{"compound": "Cs2NaLiSe2", "space_group": "P-4m2", "method": "evGW@r2SCAN", "calculated band gap [eV]": 4.6}
{"compound": "SnCaS2", "space_group": "No. 123", "system": "+3% (001) biaxial strain", "method": "HSE06", "E(ε) − E(0) [meV per atom]": 17.58, "mean in-plane stress (negative in compression) [GPa]": 3.709}
{"compound": "SnGeSi", "space_group": "No. 164", "system": "+1.5% (0001) biaxial strain", "method": "GFN1-xTB (tight binding)", "volume [Å³/atom]": 27}
{"compound": "HfCuInSe3", "space_group": "No. 63", "method": "HSE03", "calculated band gap [eV]": 0.6}
{"compound": "kesterite-type ZnAg2GeS4", "method": "PBEsol", "minimum optical phonon frequency ω_min at the Γ point (imaginary modes negative) [1/cm]": 31.67, "orientation-averaged phonon thermal conductivity at room temperature [W/m-K]": 1.167, "κ_L (⊥ c, 300 K) [W/m-K]": 1.210, "lattice thermal conductivity κ_L along c at room temperature [W/m-K]": 1.080, "Tr(κ_L)/3 at room temperature with zero isotopic mass variance [W/m-K]": 1.171}
{"compound": "InSc8", "space_group": "No. 139", "method": "r2SCAN-L", "volume [Å³/atom]": 24}
{"compound": "Mg4Cu3Ga", "space_group": "P4/mmm", "system": "on the lattice of Mg4Au3Ga", "method": "HSE06", "remark": "doubtful", "density of states within about 0.2 eV of the Fermi energy [states/eV per atom]": 0.311}
{"compound": "Ti2GeO", "space_group": "No. 160", "method": "r2SCAN", "volume [Å³/atom]": 13}